Fe4Pd5 (space group I4/mmm) by DFT-PBEsol (remark: doubtful: the cell is unstable against strain in DFT) -> single-crystal elastic constant C11 164.4 GPa, single-crystal elastic constant C12 253.6 GPa, single-crystal elastic constant C13 169.4 GPa, single-crystal elastic constant C33 227.8 GPa, single-crystal elastic constant C44 77.07 GPa
monoclinic ordered Cs$_2$Zn$_{0.5}$Cd$_{0.5}$SbH (space group Pm, #6) by DFT (LDA) -> formation enthalpy -0.38 eV atom⁻¹
Hf3Zr3CN5 (space group P3m1) by DFT-PBEsol -> density of states N(E) averaged over approximately E$_F$ ± 0.4 eV 0.279 states/eV per atom
tetragonal Ti$_{12}$NiAl$_3$ (space group P4/mmm, #123) by DFT-PBEsol -> density of states N(E) averaged over approximately E$_F$ ± 0.4 eV 1.226 states/eV per atom
Rb2Si2Se5 (space group C2/c), neutral Se vacancy (site 3 of 6), 36-atom cell, from the pure elements by DFT-PBEsol -> E$_f$ 1.33 eV
monoclinic Ti$_4$PdS$_8$ (space group C2/m, #12), Br-on-S substitution (Br$_{S}$) (site 1 of 3), 1 out of 16 by DFT (r2SCAN) -> substitution energy 0.11 eV
Ti2GaN (space group P63/mmc), In substituting for Ti, 25% In by DFT-PBEsol -> density of states N(E) averaged over approximately E$_F$ ± 0.4 eV 0.404 states/eV per atom
tetragonal WRu$_2$Al (space group P4/mmm, #123) by r2SCAN+rVV10 -> computed band-gap energy 0.00 eV